HSE06 run on free-standing hexagonal BN monolayer with one B atom replaced by Zr (remark: depends on the cell's size; a lower bound, as the guest's own compounds aren't counted; not checked against measurements) finished: E_f(q = 0), B-rich, μ_Zr = μ(hcp Zr) = 4.16 eV, E_f(q = 0), N-rich, μ_Zr = μ(hcp Zr) = 1.49 eV
B3LYP-D4/C-PCM run on first transition state in the aqueous cleavage of the Si-O bond of Si(CH3)(OH)2-OSiH3 (a cluster model of a low-k organosilicate) by acid hydrolysis with H3O⁺, no further explicit waters, etchant at 1 mol/L, associative path; at this point: Si-O forms finished: internuclear distance of the scissile Si–O bond to the leaving group = 1.805 Å, unsigned wavenumber of the imaginary mode = 78 cm⁻¹, r(Si–O, forming) = 2.752 Å, attack angle relative to the bond to the leaving group = 168 °
r2SCAN on HSE06 geometries run on tetragonal rutile O2Sn, Os_Sn, charge +1, spin 3/2, about D2h symmetry, nucleus: Sn with 6 O at 2.05 to 2.11 Å, 3.21 Å from the atom with the most spin, mean of 2 alike finished: ∫(ρ↑ − ρ↓) dV over the atom's Voronoi cell = 0.017 electrons
r2SCAN+rVV10 run on α-cristobalite SiO2(101) with 4.9 single silanols per nm², band of the Si-O stretch of OH bonded to Si (mixed with the bend of OH bonded to Si; motion of the slab's own bonds; the higher in wavenumber of 2 such; one mode per cell) at the reacting site before the step O-SiMe3* + SiH2Cl2 → O-SiH2Cl* + SiMe3Cl (earlier: SiMe3(NMe2) binds at O-H and loses NMe2 as HNMe2), 1.6 nm² cell finished: mean bond distance of the stretching bonds = 1.630 Å, bond-parallel Cartesian force constant k∥ between the two bonded atoms = 26.3 eV/Å², fraction of the band's vibrational character from the assigned motion = 51 %
TASK run on an O vacancy with added H near the interface of amorphous ZrO2 on amorphous Al2O3, 0.1 Å into the amorphous Al2O3 from interface 1 (remark: one site in one model; a metastable level in HSE06; the passivant doesn't stay bonded at the defect; the defect moves or rebonds away from this site; a nearby site is lower; a lower state of another sort isn't counted; includes a wider rearrangement of the stack; the same calculation in HSE06 missed its lab check) finished: defect level (+2/+1) above EV of a-ZrO2 = 2.37 eV
rev-vdW-DF2 run on reaction Ni(EtCp)2* → Ni(EtCp)* + (EtCp)* on Ni/Si-terminated NiSi(111) precovered with 3.9 CH3 per nm², slab area 1.54 × 10⁻¹⁴ cm² per cell (remark: a lower path may have been missed; DFT didn't follow the whole path) finished: transition-state Ni–C bond length for the bond being broken = 2.27 Å, transition-state imaginary-mode wavenumber with immobile slab atoms, sign dropped = 34 cm⁻¹, q_Bader(ads) at the TS = -1.56 e, ZPVE correction to the forward barrier height = -0.06 eV
r2SCAN with a full core hole run on amorphous Ga-Zn oxide (Ga:Zn = 1:5), O atom (neighbours Ga at 1.84 Å (which has 4 O), Zn at 1.99 Å (5 O), Zn at 1.99 Å (4 O), Zn at 2.11 Å (5 O)), defect-free, quenched sample 3, 1 eV broadening, energy scale calibrated to ZnO's measured peak (remark: such values missed their lab check; a learned potential made the glass) finished: oxygen K-edge photoabsorption onset (defined by σ reaching 0.25 Mb) = 532.48 eV, normalized first moment of the O K-edge XAS spectrum over 528–548 eV = 538.78 eV, E_peak (O K-edge XAS, peak 1 of 2) = 534.8 eV, photon energy of O K-edge absorption peak 2 of 2 = 540.7 eV
B3LYP-D4/C-PCM run on transition state 2 in the aqueous-phase scission of the Si-Si bond of SiH2(OH)-SiH3, a cluster model of Si, by the NH2O⁻ anion, 3 further explicit waters, etchant at 1 mol/L, associative path; at this point: Si-Si breaks finished: interatomic distance r(Si-Si) for the bond to the departing group = 3.225 Å, unsigned wavenumber of the imaginary mode = 94 cm⁻¹